DFT results

crystal & case & theory & result \\
\hline
alpha-alumina & pair made of a Cl atom occupying an O lattice site and a Ca atom occupying an Al lattice site, charge +2, spin 1, about C1 symmetry & HSE06 & total spin-up minus spin-down population of the Al atoms -0.03 electrons; total spin-up minus spin-down population of the Ca atoms 0.03 electrons; total spin-up minus spin-down population of the Cl atoms 0.01 electrons; total spin-up minus spin-down population of the O atoms 1.99 electrons \\
AlN (aluminum nitride) & pair made of a Zr atom occupying an Al lattice site and a C atom occupying a N lattice site, charge +1, spin 1/2, about C3v symmetry & PBEsol on HSE06 geometries & total spin-up minus spin-down population of the Al atoms 0.04 electrons; total spin-up minus spin-down population of the C atoms 0.57 electrons; total spin-up minus spin-down population of the N atoms 0.26 electrons; total spin-up minus spin-down population of the Zr atoms 0.12 electrons \\